When AgScV2O7 (space group C2) is calculated with r2SCAN meta-GGA, the rms displacement at 298 K (Ag, a) is 0.220 Å, the rms displacement at 298 K (Ag, b) is 0.115 Å, the rms displacement at 298 K (Ag, c) is 0.252 Å, the rms displacement at 298 K (Sc, a) is 0.084 Å, the rms displacement at 298 K (Sc, b) is 0.082 Å and the rms displacement at 298 K (Sc, c) is 0.077 Å.

We ran r2SCAN + SOC on the strontium iron germanide SrFeGe (space group P4/nmm) and found that its orbital moments (spins along [1 −1 0], Fe) is 0.064 μB and its orbital moments (spins along c, Fe) is 0.066 μB.